DFT results

Formula	Case	Functional	Remark	Base-10 logarithm of the per-site reverse rate constant in s⁻¹ at 300 °C and unit coverages
hydrogen transfer to the surface (Si3H8* → SiH3SiHSiH3* + H*) on Si-terminated C54-TiSi2(111) with an initial Cl adatom density of 10.3 nm⁻²	supercell area of 1.36 nm²	harmonic transition-state theory on RPBE//rev-vdW-DF2	the surface itself rearranges; the layer rearranges into a lower form than its reference; an adsorbed state may be short-lived; the layer rearranges into a higher form than its reference, and a lower one may exist; the layer has a lower arrangement that the search missed; counts from the reactant's rearranged layer; the top may be too high, as its layer is in a higher form than the reactant's; may include a further rebuilding of the surface	-4.8
breakdown of Zn(C2H5)2 already adsorbed on ruthenium (0001) into Zn(C2H5)* and C2H5*	-	harmonic transition-state theory on rev-vdW-DF2	this method missed its lab check on barriers; it probably has a faster way to split; no saddle was found on the path; a reactant or product has no intact minimum	3.0